Computed values

A surface Ir atom (bonded to 9 Ir, and to Cl and Si of the adsorbate; level with the adsorbate-free surface's top heavy atom) beside reacted SiH2Cl2 (split into Cl2Si (on Ir) and 2 × H (on Ir)) on bare Ir(111) (coverage 0.98 per nm²) was studied in r²SCAN+rVV10 (remark: other products may be lower), where its shortest bond length Ir-Ir equals 2.68 Å, its longest bond length Ir-Ir equals 2.80 Å, its bond length Ir-Cl (to the adsorbate) equals 2.65 Å and its bond length Ir-Si (to the adsorbate) equals 2.91 Å.